Simulation summary

H4 Hf1 Zr1 (#12) / PET-MAD-S 1.6 (machine-learned potential) (remark: doubtful: it relaxed to a cell whose proportions differ from the given one's by over 8%; without LO-TO splitting) / maximum zone-center phonon frequency (no LO-TO splitting): 1309 cm-1
Cu1 Ge2 Ir1 (#58) / PET-MAD-S 1.6 (machine-learned potential) (remark: without LO-TO splitting) / maximum zone-center phonon frequency (no LO-TO splitting): 267 cm-1
Al2 As1 Sb1 (#160) / TPSS (remark: without LO-TO splitting) / maximum zone-center phonon frequency (no LO-TO splitting): 351 cm-1
Mo1 Re1 S3 Se1 (#6) / rVV10 (remark: without LO-TO splitting) / maximum zone-center phonon frequency (no LO-TO splitting): 378 cm-1
N5 Sc3 Y2 (#71) / MACE-MPA-0 (machine-learned potential) (remark: without LO-TO splitting) / maximum zone-center phonon frequency (no LO-TO splitting): 601 cm-1
Br1 K1 O4 (#88) / PBEsol (remark: without LO-TO splitting) / maximum zone-center phonon frequency (no LO-TO splitting): 871 cm-1
Pb3HgSeTe3 (Amm2) / PBEsol (remark: without LO-TO splitting) / maximum zone-center phonon frequency (no LO-TO splitting): 142 cm-1
Ge2 Hf1 Si2 Ti1 (#22) / PET-OMat-S (machine-learned potential) (remark: without LO-TO splitting) / maximum zone-center phonon frequency (no LO-TO splitting): 354 cm-1